{"formula": "CuAgBa2Sb2", "sg": "P-6m2", "xc": "HSE06", "compression modulus [GPa]": 43}
{"formula": "CoLaBaO4", "sg": "I4mm", "xc": "PBEsol", "electronic density of states near the Fermi level (within about 0.2 eV) [states/eV per atom]": 0.381, "spin polarisation of the electronic states near the Fermi level [%]": -68.56, "largest on-site spin moment [μB]": 1.887}